Q: What does DFT-r2SCAN give for As2 Mg1 O4 in C2/m, #12 (remark: doubtful)?
A: The average electron effective mass is 0.72 mₑ.

Q: What does DFT-HSE06 give for AlAg2 in I4/mmm?
A: The atomic volume is 16.6 Å3/atom.